Al3GaPAs2Sb (P1)
functional: SCAN
remark: doubtful
electron effective mass m*: 0.21 m_0

Cs2KMoCl6 (Fm-3m)
functional: DFT-r2SCAN
remark: doubtful
electron effective mass m*: 1.99 m_0

NaLiReI6 (P312)
functional: DFT (LDA)
remark: not the ground state; doubtful: the gap is so narrow that the bands may be inverted
electron effective mass m*: 0.79 m_0

In4HfSn2O12 (P1)
functional: DFT-PBEsol
electron effective mass m*: 0.22 m_0

MgBeHg6S8 (F-43m)
functional: revTPSS
electron effective mass m*: 0.08 m_0

Mg4Ti2SiGeN8 (Pm)
functional: revTPSS
electron effective mass m*: 1.21 m_0

Cd4Te2SSe (Cm)
functional: DFT-PBEsol
electron effective mass m*: 0.06 m_0

RbNbI4Cl2 (P-1)
functional: DFT (LDA)
remark: doubtful
electron effective mass m*: 1.18 m_0

Sr5CaHfO8 (Immm)
functional: DFT-r2SCAN
electron effective mass m*: 0.51 m_0

MgAl2Se4 (R-3m)
functional: HSE06+D3
electron effective mass m*: 0.20 m_0

Zn2SeTe (I-42d)
functional: DFT-PBEsol
electron effective mass m*: 0.09 m_0

Rb2Bi2O5 (P1)
functional: DFT-r2SCAN
remark: doubtful: the cells may differ in a second way, such as a distortion that only some of them made, so their differences needn't come from the stated change
electron effective mass m*: 1.63 m_0